Computed values

formula  space group  theory  reflectivity for light of wavelength 450 nm [%]  reflectivity for light of wavelength 550 nm [%]  reflectivity for light of wavelength 633 nm [%]  reflectivity for light of wavelength 650 nm [%]
Ir₂NbTiCa  I4̄m2, tetragonal  r2SCAN  41  42  42  43